DFT results

Crystal; System; Functional; Remark; ¹⁷O quadrupolar coupling constant C_Q [MHz]; Asymmetry parameter η of the electric field gradient tensor
amorphous In-Zn-O with In:Zn = 1:2; "O atom (bonded to 2 In and 2 Zn; 3.60 Å from the defect) at interstitial H (charge +1; as a hydroxyl; nearest metals Zn at 2.3 Å, Zn at 2.5 Å, In at 2.7 Å, In at 2.7 Å and In at 2.7 Å)"; DFT-r2SCAN; "such values missed their lab check; a learned potential made the glass"; -3.62; 0.89
non-crystalline In–Ga–Zn oxide with [In]:[Ga]:[Zn] = 1:3:6; "O atom (bonded to 3 In and 1 Zn; 3.44 Å from the defect) at interstitial H (charge +1; as a hydroxyl; nearest metals Ga at 2.5 Å, Zn at 2.6 Å, In at 3.0 Å, Zn at 3.0 Å and Zn at 3.1 Å)"; DFT-r2SCAN; "such values missed their lab check; a learned potential made the glass"; -2.78; 0.36